Calculated properties

When Sc2Al3 [Fdd2] is calculated with r²SCAN, the r2SCAN square-wire resistivity ρ (w = 8 nm, T = 300 K, any SOC correction included) is 49.4 uOhm cm, the electron transport relaxation time τtr at room temperature (Drude model, r2SCAN, incl. any SOC correction) is 11.2 fs, the phonon contribution to the electrical resistivity at 77 K (Ziman formula) is 5.56 uOhm cm, the ωp (r2SCAN + SOC correction, if any) is 3.21 eV, the r2SCAN phonon-limited temperature coefficient of resistivity α at room temperature with any correction for spin-orbit coupling is 0.378 % per K and the resistivity anisotropy ρ_max/ρ_min (r2SCAN, with any spin-orbit correction) is 1.72.
When ScRh6SiP3 [P-6] is calculated with r²SCAN, the r2SCAN square-wire resistivity ρ (w = 8 nm, T = 300 K, any SOC correction included) is 135.0 uOhm cm, the electron transport relaxation time τtr at room temperature (Drude model, r2SCAN, incl. any SOC correction) is 5.8 fs, the electrical resistivity due to phonon scattering at 77 K in the Ziman approximation, using r2SCAN with any correction for spin-orbit interaction is 25.98 uOhm cm, the ωp (r2SCAN + SOC correction, if any) is 2.27 eV, the r2SCAN phonon-limited temperature coefficient of resistivity α at room temperature with any correction for spin-orbit coupling is 0.368 % per K and the ratio of the largest to the smallest principal resistivity is 1.76.
We ran r²SCAN on tetragonal La2Pd4GaGe3 [P4mm] (spin-orbit: if heavy) and found that its r2SCAN square-wire resistivity ρ (w = 8 nm, T = 300 K, any SOC correction included) is 61.7 uOhm cm.
We ran r²SCAN on cubic TiNbTc2 [Fm-3m] and found that its r2SCAN square-wire resistivity ρ (w = 8 nm, T = 300 K, any SOC correction included) is 19.8 uOhm cm, its electron transport relaxation time τtr at room temperature (Drude model, r2SCAN, incl. any SOC correction) is 11.2 fs, its phonon contribution to the electrical resistivity at 77 K (Ziman formula) is 1.04 uOhm cm, its ωp (r2SCAN + SOC correction, if any) is 6.59 eV, its r2SCAN phonon-limited temperature coefficient of resistivity α at room temperature with any correction for spin-orbit coupling is 0.385 % per K and its resistivity anisotropy ρ_max/ρ_min (r2SCAN, with any spin-orbit correction) is 1.00.
We ran r²SCAN on Ti4ZnGa3 [Fmmm] and found that its r2SCAN square-wire resistivity ρ (w = 8 nm, T = 300 K, any SOC correction included) is 27.4 uOhm cm, its electron transport relaxation time τtr at room temperature (Drude model, r2SCAN, incl. any SOC correction) is 12.6 fs, its phonon contribution to the electrical resistivity at 77 K (Ziman formula) is 2.96 uOhm cm, its ωp (r2SCAN + SOC correction, if any) is 4.06 eV, its r2SCAN phonon-limited temperature coefficient of resistivity α at room temperature with any correction for spin-orbit coupling is 0.379 % per K and its resistivity anisotropy ρ_max/ρ_min (r2SCAN, with any spin-orbit correction) is 2.26.
We ran r²SCAN on tetragonal LaC2 and found that its r2SCAN square-wire resistivity ρ (w = 8 nm, T = 300 K, any SOC correction included) is 21.3 uOhm cm, its electron transport relaxation time τtr at room temperature (Drude model, r2SCAN, incl. any SOC correction) is 9.3 fs, its electrical resistivity due to phonon scattering at 77 K in the Ziman approximation, using r2SCAN with any correction for spin-orbit interaction is 2.22 uOhm cm, its ωp (r2SCAN + SOC correction, if any) is 5.73 eV, its r2SCAN phonon-limited temperature coefficient of resistivity α at room temperature with any correction for spin-orbit coupling is 0.391 % per K and its resistivity anisotropy ρ_max/ρ_min (r2SCAN, with any spin-orbit correction) is 1.73.
When orthorhombic Zr3GaN [Cmcm] is calculated with r²SCAN, the r2SCAN square-wire resistivity ρ (w = 8 nm, T = 300 K, any SOC correction included) is 23.7 uOhm cm, the electron transport relaxation time τtr at room temperature (Drude model, r2SCAN, incl. any SOC correction) is 9.9 fs, the phonon contribution to the electrical resistivity at 77 K (Ziman formula) is 4.40 uOhm cm, the ωp (r2SCAN + SOC correction, if any) is 3.84 eV, the r2SCAN phonon-limited temperature coefficient of resistivity α at room temperature with any correction for spin-orbit coupling is 0.380 % per K and the resistivity anisotropy ρ_max/ρ_min (r2SCAN, with any spin-orbit correction) is 5.23.
We ran r²SCAN on full-Heusler ScNi2In and found that its r2SCAN square-wire resistivity ρ (w = 8 nm, T = 300 K, any SOC correction included) is 21.7 uOhm cm, its electron transport relaxation time τtr at room temperature (Drude model, r2SCAN, incl. any SOC correction) is 11.8 fs, its electrical resistivity due to phonon scattering at 77 K in the Ziman approximation, using r2SCAN with any correction for spin-orbit interaction is 2.64 uOhm cm, its ωp (r2SCAN + SOC correction, if any) is 5.37 eV, its phonon-limited (1/ρ)(dρ/dT) at room temperature is 0.352 % per K and its resistivity anisotropy ρ_max/ρ_min (r2SCAN, with any spin-orbit correction) is 1.00.
We ran r²SCAN on LaNi2AsN [Cmcm] and found that its r2SCAN square-wire resistivity ρ (w = 8 nm, T = 300 K, any SOC correction included) is 48.3 uOhm cm, its electron transport relaxation time τtr at room temperature (Drude model, r2SCAN, incl. any SOC correction) is 12.9 fs, its electrical resistivity due to phonon scattering at 77 K in the Ziman approximation, using r2SCAN with any correction for spin-orbit interaction is 4.80 uOhm cm, its ωp (r2SCAN + SOC correction, if any) is 3.15 eV, its r2SCAN phonon-limited temperature coefficient of resistivity α at room temperature with any correction for spin-orbit coupling is 0.386 % per K and its resistivity anisotropy ρ_max/ρ_min (r2SCAN, with any spin-orbit correction) is 1.35.
We ran r²SCAN on C11b MoSi2 and found that its r2SCAN square-wire resistivity ρ (w = 8 nm, T = 300 K, any SOC correction included) is 26.6 uOhm cm, its electron transport relaxation time τtr at room temperature (Drude model, r2SCAN, incl. any SOC correction) is 63.0 fs, its phonon contribution to the electrical resistivity at 77 K (Ziman formula) is 1.03 uOhm cm, its ωp (r2SCAN + SOC correction, if any) is 2.31 eV, its r2SCAN phonon-limited temperature coefficient of resistivity α at room temperature with any correction for spin-orbit coupling is 0.433 % per K and its resistivity anisotropy ρ_max/ρ_min (r2SCAN, with any spin-orbit correction) is 1.44.
We ran r²SCAN on SrAg [Pnma] and found that its r2SCAN square-wire resistivity ρ (w = 8 nm, T = 300 K, any SOC correction included) is 28.5 uOhm cm, its electron transport relaxation time τtr at room temperature (Drude model, r2SCAN, incl. any SOC correction) is 21.0 fs, its electrical resistivity due to phonon scattering at 77 K in the Ziman approximation, using r2SCAN with any correction for spin-orbit interaction is 4.17 uOhm cm, its ωp (r2SCAN + SOC correction, if any) is 3.49 eV, its r2SCAN phonon-limited temperature coefficient of resistivity α at room temperature with any correction for spin-orbit coupling is 0.341 % per K and its resistivity anisotropy ρ_max/ρ_min (r2SCAN, with any spin-orbit correction) is 1.83.
We ran r²SCAN on YTi2N3 [P-3m1] and found that its r2SCAN square-wire resistivity ρ (w = 8 nm, T = 300 K, any SOC correction included) is 46.2 uOhm cm, its electron transport relaxation time τtr at room temperature (Drude model, r2SCAN, incl. any SOC correction) is 5.9 fs, its electrical resistivity due to phonon scattering at 77 K in the Ziman approximation, using r2SCAN with any correction for spin-orbit interaction is 3.41 uOhm cm, its ωp (r2SCAN + SOC correction, if any) is 5.00 eV, its r2SCAN phonon-limited temperature coefficient of resistivity α at room temperature with any correction for spin-orbit coupling is 0.425 % per K and its ratio of the largest to the smallest principal resistivity is 1.05.
When Zr4Al2S [C2/m] is calculated with r²SCAN, the r2SCAN square-wire resistivity ρ (w = 8 nm, T = 300 K, any SOC correction included) is 37.2 uOhm cm, the electron transport relaxation time τtr at room temperature (Drude model, r2SCAN, incl. any SOC correction) is 9.4 fs, the phonon contribution to the electrical resistivity at 77 K (Ziman formula) is 6.86 uOhm cm, the ωp (r2SCAN + SOC correction, if any) is 3.48 eV, the r2SCAN phonon-limited temperature coefficient of resistivity α at room temperature with any correction for spin-orbit coupling is 0.366 % per K and the resistivity anisotropy ρ_max/ρ_min (r2SCAN, with any spin-orbit correction) is 2.13.
We ran r²SCAN on ZrZn [Pm-3m] and found that its r2SCAN square-wire resistivity ρ (w = 8 nm, T = 300 K, any SOC correction included) is 93.5 uOhm cm, its electron transport relaxation time τtr at room temperature (Drude model, r2SCAN, incl. any SOC correction) is 49.3 fs, its electrical resistivity due to phonon scattering at 77 K in the Ziman approximation, using r2SCAN with any correction for spin-orbit interaction is 5.11 uOhm cm, its ωp (r2SCAN + SOC correction, if any) is 1.87 eV, its r2SCAN phonon-limited temperature coefficient of resistivity α at room temperature with any correction for spin-orbit coupling is 0.353 % per K and its resistivity anisotropy ρ_max/ρ_min (r2SCAN, with any spin-orbit correction) is 1.00.
We ran r²SCAN on Ti2GaN [P63/mmc] and found that its r2SCAN square-wire resistivity ρ (w = 8 nm, T = 300 K, any SOC correction included) is 34.5 uOhm cm, its electron transport relaxation time τtr at room temperature (Drude model, r2SCAN, incl. any SOC correction) is 15.7 fs, its electrical resistivity due to phonon scattering at 77 K in the Ziman approximation, using r2SCAN with any correction for spin-orbit interaction is 2.10 uOhm cm, its ωp (r2SCAN + SOC correction, if any) is 3.77 eV, its r2SCAN phonon-limited temperature coefficient of resistivity α at room temperature with any correction for spin-orbit coupling is 0.422 % per K and its ratio of the largest to the smallest principal resistivity is 1.15.
When monoclinic Sc2Ti2N3 [C2/m] is calculated with r²SCAN, the r2SCAN square-wire resistivity ρ (w = 8 nm, T = 300 K, any SOC correction included) is 54.0 uOhm cm, the electron transport relaxation time τtr at room temperature (Drude model, r2SCAN, incl. any SOC correction) is 15.6 fs, the electrical resistivity due to phonon scattering at 77 K in the Ziman approximation, using r2SCAN with any correction for spin-orbit interaction is 1.95 uOhm cm, the ωp (r2SCAN + SOC correction, if any) is 2.65 eV, the r2SCAN phonon-limited temperature coefficient of resistivity α at room temperature with any correction for spin-orbit coupling is 0.481 % per K and the resistivity anisotropy ρ_max/ρ_min (r2SCAN, with any spin-orbit correction) is 1.82.
We ran r²SCAN on MoCrAl2B2 [Amm2] and found that its r2SCAN square-wire resistivity ρ (w = 8 nm, T = 300 K, any SOC correction included) is 35.3 uOhm cm, its electron transport relaxation time τtr at room temperature (Drude model, r2SCAN, incl. any SOC correction) is 29.8 fs, its electrical resistivity due to phonon scattering at 77 K in the Ziman approximation, using r2SCAN with any correction for spin-orbit interaction is 2.36 uOhm cm, its ωp (r2SCAN + SOC correction, if any) is 2.27 eV, its r2SCAN phonon-limited temperature coefficient of resistivity α at room temperature with any correction for spin-orbit coupling is 0.446 % per K and its resistivity anisotropy ρ_max/ρ_min (r2SCAN, with any spin-orbit correction) is 7.25.
We ran r²SCAN on LiAgGa [P-6m2] (spin-orbit: if heavy) and found that its r2SCAN square-wire resistivity ρ (w = 8 nm, T = 300 K, any SOC correction included) is 27.8 uOhm cm.
When cubic TiMo7 [Im-3m] is calculated with r²SCAN, the r2SCAN square-wire resistivity ρ (w = 8 nm, T = 300 K, any SOC correction included) is 17.0 uOhm cm, the electron transport relaxation time τtr at room temperature (Drude model, r2SCAN, incl. any SOC correction) is 17.7 fs, the electrical resistivity due to phonon scattering at 77 K in the Ziman approximation, using r2SCAN with any correction for spin-orbit interaction is 0.57 uOhm cm, the ωp (r2SCAN + SOC correction, if any) is 7.02 eV, the r2SCAN phonon-limited temperature coefficient of resistivity α at room temperature with any correction for spin-orbit coupling is 0.386 % per K and the resistivity anisotropy ρ_max/ρ_min (r2SCAN, with any spin-orbit correction) is 1.00.
When Ni3Si [Pm-3m] (spin-orbit: if heavy) is calculated with r²SCAN, the r2SCAN square-wire resistivity ρ (w = 8 nm, T = 300 K, any SOC correction included) is 61.6 uOhm cm.
When hexagonal NbMoGaC [P6_3mc] (spin-orbit: if heavy) is calculated with r²SCAN, the r2SCAN square-wire resistivity ρ (w = 8 nm, T = 300 K, any SOC correction included) is 37.3 uOhm cm.
When Nb4Pd5 [I4/mmm] is calculated with r²SCAN, the r2SCAN square-wire resistivity ρ (w = 8 nm, T = 300 K, any SOC correction included) is 82.0 uOhm cm, the electron transport relaxation time τtr at room temperature (Drude model, r2SCAN, incl. any SOC correction) is 5.8 fs, the electrical resistivity due to phonon scattering at 77 K in the Ziman approximation, using r2SCAN with any correction for spin-orbit interaction is 13.88 uOhm cm, the ωp (r2SCAN + SOC correction, if any) is 3.25 eV, the r2SCAN phonon-limited temperature coefficient of resistivity α at room temperature with any correction for spin-orbit coupling is 0.354 % per K and the resistivity anisotropy ρ_max/ρ_min (r2SCAN, with any spin-orbit correction) is 1.18.
When orthorhombic Ti4SiN2 [Cmcm] is calculated with r²SCAN, the r2SCAN square-wire resistivity ρ (w = 8 nm, T = 300 K, any SOC correction included) is 37.1 uOhm cm, the electron transport relaxation time τtr at room temperature (Drude model, r2SCAN, incl. any SOC correction) is 11.2 fs, the electrical resistivity due to phonon scattering at 77 K in the Ziman approximation, using r2SCAN with any correction for spin-orbit interaction is 3.74 uOhm cm, the ωp (r2SCAN + SOC correction, if any) is 3.04 eV, the r2SCAN phonon-limited temperature coefficient of resistivity α at room temperature with any correction for spin-orbit coupling is 0.433 % per K and the ratio of the largest to the smallest principal resistivity is 3.40.
We ran r²SCAN on monoclinic Sc5SeS5 [C2/m] and found that its r2SCAN square-wire resistivity ρ (w = 8 nm, T = 300 K, any SOC correction included) is 36.8 uOhm cm, its electron transport relaxation time τtr at room temperature (Drude model, r2SCAN, incl. any SOC correction) is 9.6 fs, its electrical resistivity due to phonon scattering at 77 K in the Ziman approximation, using r2SCAN with any correction for spin-orbit interaction is 3.68 uOhm cm, its ωp (r2SCAN + SOC correction, if any) is 3.99 eV, its r2SCAN phonon-limited temperature coefficient of resistivity α at room temperature with any correction for spin-orbit coupling is 0.381 % per K and its resistivity anisotropy ρ_max/ρ_min (r2SCAN, with any spin-orbit correction) is 1.75.
We ran r²SCAN on tetragonal ZrVSi [P4/nmm] and found that its r2SCAN square-wire resistivity ρ (w = 8 nm, T = 300 K, any SOC correction included) is 32.1 uOhm cm, its electron transport relaxation time τtr at room temperature (Drude model, r2SCAN, incl. any SOC correction) is 20.3 fs, its electrical resistivity due to phonon scattering at 77 K in the Ziman approximation, using r2SCAN with any correction for spin-orbit interaction is 1.65 uOhm cm, its ωp (r2SCAN + SOC correction, if any) is 3.68 eV, its phonon-limited (1/ρ)(dρ/dT) at room temperature is 0.402 % per K and its resistivity anisotropy ρ_max/ρ_min (r2SCAN, with any spin-orbit correction) is 2.31.
When monoclinic ScZr5N6 [C2/m] is calculated with r²SCAN, the r2SCAN square-wire resistivity ρ (w = 8 nm, T = 300 K, any SOC correction included) is 31.0 uOhm cm, the electron transport relaxation time τtr at room temperature (Drude model, r2SCAN, incl. any SOC correction) is 6.2 fs, the electrical resistivity due to phonon scattering at 77 K in the Ziman approximation, using r2SCAN with any correction for spin-orbit interaction is 1.48 uOhm cm, the ωp (r2SCAN + SOC correction, if any) is 6.59 eV, the phonon-limited (1/ρ)(dρ/dT) at room temperature is 0.439 % per K and the resistivity anisotropy ρ_max/ρ_min (r2SCAN, with any spin-orbit correction) is 1.31.
When tetragonal Y8Ge5As [I-4] is calculated with r²SCAN, the r2SCAN square-wire resistivity ρ (w = 8 nm, T = 300 K, any SOC correction included) is 263.5 uOhm cm, the Drude scattering time τ at room temperature is 8.6 fs, the electrical resistivity due to phonon scattering at 77 K in the Ziman approximation, using r2SCAN with any correction for spin-orbit interaction is 38.44 uOhm cm, the r2SCAN plasma frequency is 1.59 eV, the r2SCAN phonon-limited temperature coefficient of resistivity α at room temperature with any correction for spin-orbit coupling is 0.355 % per K and the resistivity anisotropy ρ_max/ρ_min (r2SCAN, with any spin-orbit correction) is 1.04.
We ran r²SCAN on Ni2TiIn [Fm-3m] and found that its r2SCAN square-wire resistivity ρ (w = 8 nm, T = 300 K, any SOC correction included) is 63.9 uOhm cm, its electron transport relaxation time τtr at room temperature (Drude model, r2SCAN, incl. any SOC correction) is 5.7 fs, its electrical resistivity due to phonon scattering at 77 K in the Ziman approximation, using r2SCAN with any correction for spin-orbit interaction is 11.18 uOhm cm, its ωp (r2SCAN + SOC correction, if any) is 3.93 eV, its r2SCAN phonon-limited temperature coefficient of resistivity α at room temperature with any correction for spin-orbit coupling is 0.348 % per K and its resistivity anisotropy ρ_max/ρ_min (r2SCAN, with any spin-orbit correction) is 1.00.
When cubic Ti2Rh6H [Fm-3m] is calculated with r²SCAN, the r2SCAN square-wire resistivity ρ (w = 8 nm, T = 300 K, any SOC correction included) is 18.9 uOhm cm, the electron transport relaxation time τtr at room temperature (Drude model, r2SCAN, incl. any SOC correction) is 14.7 fs, the electrical resistivity due to phonon scattering at 77 K in the Ziman approximation, using r2SCAN with any correction for spin-orbit interaction is 1.30 uOhm cm, the ωp (r2SCAN + SOC correction, if any) is 5.68 eV, the r2SCAN phonon-limited temperature coefficient of resistivity α at room temperature with any correction for spin-orbit coupling is 0.379 % per K and the resistivity anisotropy ρ_max/ρ_min (r2SCAN, with any spin-orbit correction) is 1.00.
We ran r²SCAN on Ba3Zn4 [Immm] (spin-orbit: if heavy) and found that its r2SCAN square-wire resistivity ρ (w = 8 nm, T = 300 K, any SOC correction included) is 75.9 uOhm cm.
We ran r²SCAN on orthorhombic Ba2LaO3 [Immm] and found that its r2SCAN square-wire resistivity ρ (w = 8 nm, T = 300 K, any SOC correction included) is 51.1 uOhm cm, its electron transport relaxation time τtr at room temperature (Drude model, r2SCAN, incl. any SOC correction) is 9.4 fs, its electrical resistivity due to phonon scattering at 77 K in the Ziman approximation, using r2SCAN with any correction for spin-orbit interaction is 4.50 uOhm cm, its ωp (r2SCAN + SOC correction, if any) is 3.90 eV, its phonon-limited (1/ρ)(dρ/dT) at room temperature is 0.381 % per K and its resistivity anisotropy ρ_max/ρ_min (r2SCAN, with any spin-orbit correction) is 1.37.
When tetragonal Zr4CN [I4_1md] is calculated with r²SCAN, the r2SCAN square-wire resistivity ρ (w = 8 nm, T = 300 K, any SOC correction included) is 51.7 uOhm cm, the electron transport relaxation time τtr at room temperature (Drude model, r2SCAN, incl. any SOC correction) is 10.5 fs, the phonon contribution to the electrical resistivity at 77 K (Ziman formula) is 4.56 uOhm cm, the ωp (r2SCAN + SOC correction, if any) is 3.31 eV, the r2SCAN phonon-limited temperature coefficient of resistivity α at room temperature with any correction for spin-orbit coupling is 0.411 % per K and the resistivity anisotropy ρ_max/ρ_min (r2SCAN, with any spin-orbit correction) is 1.22.